Simulation summary

According to r2SCAN, NiIr2 (space group Immm) has a V/N of 13.0 A^3/atom.